Task: estimate the HSE06 hybrid DFT result for Hf_In-Va_In in InGaZnO₄ (P2/m) (Ga and Zn ordered in rows, charge -1, spin 1/2, on the In site with 6 O at a mean 2.19 Å and the In site with 6 O at a mean 2.19 Å, about C1 symmetry, nucleus: In with 6 O at 2.14 to 2.22 Å, 5.07 Å from the atom with the most spin) (remark: the isotropic part lacks core polarization).
Answer: A_iso(¹¹⁵In) -5.29 MHz and axial hyperfine parameter b for indium-115 (with A∥ = a + 2b) 0.25 MHz

Task: estimate the DD-PBE0 on HSE06 geometries result for Va_In in bixbyite In₂O₃ (Ia3̄) (charge -2, spin 1/2, on the In site with 6 O at a mean 2.19 Å, about C1 symmetry, nucleus: In with 6 O at 2.07 to 2.28 Å, 2.28 Å from the atom with the most spin) (remark: this charge is never the stable one; the isotropic part lacks core polarization).
Answer: A_iso(¹¹⁵In) -116 MHz and axial hyperfine parameter b for indium-115 (with A∥ = a + 2b) -1.35 MHz